Simulation summary

| Formula | Symmetry | System | Method | Computed band gap [eV] |
|---|---|---|---|---|
| Ti2NiSi2 | P4/mbm | - | DFT-HSE06 | 0.00 |
| Mg3Al2S6 | R3, no. 146 | constrained to the Mg3Al2Se6 lattice | DFT-HSE06 | 3.48 |
| La5AgS8 | I-4 | - | r2SCAN+rVV10 | 1.88 |
| CrPS2 | C2/m, no. 12 | - | DFT-r2SCAN | 0.00 |